Calculated properties

compound & space group & system & method & remark & result \\
\hline
Zn2SnO4 & P4122 & interstitial As, with the pure elements as reservoirs & HSE06 & a lower state may be missing; the guest may have taken a host atom's site; an unsure finite-size correction; not checked against measurements & formation energy with Fermi level in mid gap 1.47 eV; most stable charge with Fermi level in mid gap 5 e; formation energy with Fermi level at valence band top (charge +5) -6.81 eV \\
ordered In$_{0.25}$Al$_{0.75}$As & #215 & In-site Ba (BaIn), ordered compound, μ$_i$ set to the pure elements & r²SCAN with HSE06 band edges & not checked against measurements & formation energy with Fermi level in mid gap 1.28 eV; most stable charge with Fermi level in mid gap -1 e \\
rhombohedral YOF & R-3m & Be on Y's site, with the pure elements as reservoirs & rev-vdW-DF2 with HSE06 band edges & not checked against measurements & formation energy with Fermi level in mid gap 4.97 eV; most stable charge with Fermi level in mid gap -1 e \\
zinc-blende AlP & #216 & P-site I (IP), chemical potentials referenced to the elemental phases & r²SCAN with HSE06 band edges & not converged with the cell's size; not checked against measurements & formation energy with Fermi level in mid gap 1.90 eV; most stable charge with Fermi level in mid gap 2 e \\
zinc-blende ZnS & F-43m & vanadium (V, which isn't a vacancy) on Zn's site, with the pure elements as reservoirs & rev-vdW-DF2 with HSE06 band edges & not checked against measurements & formation energy with Fermi level in mid gap 0.93 eV; most stable charge with Fermi level in mid gap 1 e \\
ordered GeSe$_{0.25}$S$_{0.75}$ & #2 & S-site Si (SiS), ordered alloy, site 2i, nearest neighbors Ge ×3, mean distance 2.44 Å, μ set to pure-element values & r²SCAN+rVV10 with HSE06 band edges & not checked against measurements & formation energy with Fermi level in mid gap 2.37 eV; most stable charge with Fermi level in mid gap -2 e \\
ordered Mg$_{0.125}$Zn$_{0.875}$Se & #216 & Ta interstitial ($\mathrm{Ta_{i}}$), ordered compound, μ$_i$ set to the pure elements & HSE06 & a lower state may be missing; a hybrid suits this metal reservoir poorly; not checked against measurements & formation energy with Fermi level in mid gap 3.31 eV; most stable charge with Fermi level in mid gap 2 e; formation energy with Fermi level at valence band top (charge +3) 0.37 eV; formation energy with Fermi level at valence band top (charge +2) 0.81 eV; formation energy with Fermi level at valence band top (charge +1) 2.90 eV \\
AlSb & - & K interstitial ($\mathrm{K_{i}}$), chemical potentials referenced to the elemental phases & r²SCAN+rVV10 with HSE06 band edges & a lower state may be missing; not checked against measurements & formation energy with Fermi level in mid gap 1.34 eV; most stable charge with Fermi level in mid gap 1 e \\
rock-salt PbSe & #225 & Pb-site Si (SiPb), chemical potentials referenced to the elemental phases & rev-vdW-DF2 with HSE06 band edges & not checked against measurements & formation energy with Fermi level in mid gap 1.55 eV; most stable charge with Fermi level in mid gap 0.00 e \\
t-Te & - & Ar interstitial ($\mathrm{Ar_{i}}$), chemical potentials referenced to the elemental phases & r²SCAN+rVV10 with HSE06 band edges & an unsure finite-size correction; a lower state may be missing; not converged with the cell's size; not checked against measurements & formation energy with Fermi level in mid gap 2.45 eV; most stable charge with Fermi level in mid gap 0.00 e \\
1T-HfS$_2$ & #164 & Co interstitial ($\mathrm{Co_{i}}$), chemical potentials referenced to the elemental phases & rev-vdW-DF2 with HSE06 band edges & a lower state may be missing; not checked against measurements & formation energy with Fermi level in mid gap 0.17 eV; most stable charge with Fermi level in mid gap 1 e \\
ordered Ga$_{0.875}$Al$_{0.125}$As & #216 & Pt interstitial ($\mathrm{Pt_{i}}$), ordered compound, μ$_i$ set to the pure elements & r²SCAN with HSE06 band edges & a lower state may be missing; not checked against measurements & formation energy with Fermi level in mid gap 1.70 eV; most stable charge with Fermi level in mid gap 0.00 e \\